Simulation summary

bare Pt(111), surface Pt atom (bonded to 9 Pt, and to As of the adsorbate; 0.1 Å above the adsorbate-free surface's top heavy atom) beside intact adsorbed AsH3, coverage 0.94 per nm² / r²SCAN ΔSCF on r²SCAN+rVV10 geometries (remark: its lab check passed, but had no case like this; at best metastable, as a reacted form is lower) / core-level Pt 4f7/2 binding energy (from the Fermi level, calibrated to one measured line): 71.67 eV / core-level Pt 4f7/2 binding-energy shift (relative to the substrate's own line): 0.61 eV / initial-state part of the Pt 4f7/2 shift (relative to the substrate's own line): 0.31 eV / final-state (screening) part of the Pt 4f7/2 shift (relative to the substrate's own line): 0.30 eV